Simulation summary

- TeSe2 (P1, No. 1): DFT (r2SCAN) (remark: doubtful: it includes the strain energy of another functional's geometry) mixing energy relative to Te and Se in the P3121 structure -13.39 meV/atom
- Te2Se (P1, No. 1): DFT (PBE) (remark: doubtful: the cell and its end members may not have kept one structure) mixing energy relative to Te and Se in the P3121 structure -14.30 meV/atom
- TeSe5 (P1, No. 1): DFT (LDA) mixing energy relative to Te and Se in the P3121 structure -3.121 meV/atom